{"formula": "WCo₈(001) surface", "sg": "I4/mmm, tetragonal", "case": "3.5 Å thick film", "xc": "r²SCAN", "remark": "doubtful: it includes the strain energy of another functional's geometry", "surface energy γ [J/m2]": 2.56}
{"formula": "Hg₂Zn₂SeTe₃", "sg": "P3m1, trigonal", "case": "neutral mercury vacancy (next to 1 Se and 3 Te), 32-atom supercell, referenced to the pure elements", "xc": "PET-OMat-S+D3(BJ) (machine-learned potential)", "formation energy [eV]": 0.88}